gaseous Cr(CO)4(PF3), name: tetracarbonyl(trifluorophosphine)chromium / r²SCAN-D4//ωB97X-D3(BJ) (remark: not checked against measurements) / vertical ionisation energy (VIE): 8.57 eV / vertical first electron affinity: 2.17 eV / adiabatic electron affinity (AEA): 2.57 eV / anion vertical detachment energy: 2.85 eV
gaseous SbCl3(thf), name: trichloro(tetrahydrofuran)antimony / B2GP-PLYP-D3(BJ)//ωB97X-D3(BJ) (remark: not checked against measurements) / vertical ionisation energy (VIE): 9.79 eV / adiabatic ionization potential: 9.01 eV / vertical first electron affinity: 0.08 eV / adiabatic electron affinity EA_ad (anion fragments into a weakly bound complex): 1.64 eV / vertical detachment energy (VDE) of the anion as a loosely bound fragment complex: 3.66 eV
gaseous ScCl3(thf), name: trichloro(tetrahydrofuran)scandium / r²SCAN-D4//ωB97X-D3(BJ) (remark: not checked against measurements) / vertical ionisation energy (VIE): 9.91 eV / adiabatic ionization potential: 9.57 eV / adiabatic electron affinity (AEA): 0.46 eV / anion vertical detachment energy: 1.23 eV
gaseous P(CF3)2, name: bis(trifluoromethyl)phosphorus / CCSD(T)//ωB97X-D3(BJ) (remark: not checked against measurements) / vertical ionisation energy (VIE): 10.74 eV / AIE (cation rearranges): 8.61 eV / vertical first electron affinity: 2.57 eV / adiabatic electron affinity (AEA): 2.83 eV / anion vertical detachment energy: 3.09 eV
gaseous InCl2(iPr-amd), name: dichloro(N,N'-diisopropylacetamidinato)indium / PBE0-D3(BJ)//ωB97X-D3(BJ) (remark: not checked against measurements) / vertical ionisation energy (VIE): 8.07 eV / adiabatic ionization potential: 7.72 eV / adiabatic electron affinity (AEA): 1.06 eV / anion vertical detachment energy: 2.35 eV
gaseous PtMe2(PMe3), name: dimethyl(trimethylphosphine)platinum / r²SCAN-D4//ωB97X-D3(BJ) (remark: not checked against measurements) / vertical ionisation energy (VIE): 7.55 eV / adiabatic ionization potential: 6.88 eV / vertical first electron affinity: 0.23 eV / adiabatic electron affinity (AEA): 0.45 eV / anion vertical detachment energy: 0.69 eV
gaseous Ru(CO)(PMe3), name: carbonyl(trimethylphosphine)ruthenium / ωB97M-V//ωB97X-D3(BJ) (remark: not checked against measurements; unsure, as CCSD(T) disagrees; a ground state's spin is unsure) / vertical ionisation energy (VIE): 5.93 eV / adiabatic ionization potential: 5.69 eV
gaseous CuCl(NMe3), name: chloro(trimethylamine)copper / CCSD(T)//ωB97X-D3(BJ) (remark: not checked against measurements) / vertical ionisation energy (VIE): 8.82 eV / adiabatic ionization potential: 8.78 eV
gaseous VHEt3, name: triethylhydridovanadium / ωB97M-V//ωB97X-D3(BJ) (remark: not checked against measurements) / vertical ionisation energy (VIE): 7.34 eV / AIE (cation rearranges): 5.55 eV / vertical first electron affinity: 1.12 eV / adiabatic electron affinity (AEA): 1.74 eV / anion vertical detachment energy: 2.10 eV
gaseous Se(NEt2)(OH), name: (diethylamido)(hydroxo)selenium / CCSD(T)//ωB97X-D3(BJ) (remark: not checked against measurements) / vertical ionisation energy (VIE): 8.50 eV / adiabatic electron affinity (AEA): 0.27 eV / anion vertical detachment energy: 1.81 eV
gaseous Mo(CO)3(PH3), name: tricarbonyl(phosphine)molybdenum / CCSD(T)//ωB97X-D3(BJ) (remark: not checked against measurements) / vertical ionisation energy (VIE): 7.84 eV / adiabatic ionization potential: 7.54 eV / vertical first electron affinity: 1.09 eV / adiabatic electron affinity (AEA): 1.25 eV / anion vertical detachment energy: 1.32 eV
gaseous Pt(C2H4)(CO)2, name: dicarbonyl(ethylene)platinum / CCSD(T)//ωB97X-D3(BJ) (remark: not checked against measurements) / vertical ionisation energy (VIE): 9.21 eV / adiabatic ionization potential: 8.41 eV / vertical first electron affinity: 0.18 eV / adiabatic electron affinity (AEA): 0.37 eV / anion vertical detachment energy: 0.37 eV
gaseous SbH2(NHtBu), name: (tert-butylamido)dihydridoantimony / B2GP-PLYP-D3(BJ)//ωB97X-D3(BJ) (remark: not checked against measurements) / vertical ionisation energy (VIE): 8.51 eV
gaseous Y(NCO)3, name: tris(isocyanato)yttrium / CCSD(T)//ωB97X-D3(BJ) (remark: not checked against measurements) / vertical ionisation energy (VIE): 10.79 eV / adiabatic ionization potential: 10.24 eV / vertical first electron affinity: 1.51 eV / adiabatic electron affinity (AEA): 1.74 eV / anion vertical detachment energy: 2.01 eV
gaseous CoCp(C2Me2)(CO), name: (2-butyne)(carbonyl)(cyclopentadienyl)cobalt / PBE0-D3(BJ)//ωB97X-D3(BJ) (remark: not checked against measurements; the double hybrid and the other functionals disagree) / vertical ionisation energy (VIE): 6.80 eV / adiabatic ionization potential: 6.31 eV / adiabatic electron affinity (anion optimises to a rearranged structure): 1.06 eV
gaseous C2F5CH2OH, name: 2,2,3,3,3-pentafluoro-1-propanol / CCSD(T)//ωB97X-D3(BJ) / vertical ionisation energy (VIE): 11.77 eV / adiabatic ionization potential: 11.05 eV